We ran r²SCAN + SOC on GaK (Pnma) (relaxed using the r2SCAN functional, b the shortest axis and a the longest) and found that its resistivity–mean free path product for transport along a, constant-λ approximation is 469 ×10⁻¹⁶ Ω m², its resistivity–mean free path product for transport along b, constant-λ approximation is 19.6 ×10⁻¹⁶ Ω m², its product of bulk resistivity and electron mean free path for current along c, with constant mean free path is 415 ×10⁻¹⁶ Ω m² and its product of bulk resistivity and electron mean free path ρ_0λ (constant λ, conductivity averaged over directions) is 54.0 ×10⁻¹⁶ Ω m².
We ran optB88-vdW//r²SCAN+rVV10 on the reaction BuPO3H2 → O2P(OH)Bu* + H* (by O-H scission; BuPO3H2 = butylphosphonic acid) on amorphous WO3 surface bearing 4.1 OH groups per square nanometer, a model of the native oxide on W metal (simulation cell cross-section 1.46 nm²) (remark: r2SCAN+rVV10 missed its lab check on barriers; a lower path may exist; one patch of a glass that a learned potential made) and found that its barrier height measured from the adsorbed state is 0.48 eV and its E_TS relative to the separated reactants is -1.26 eV.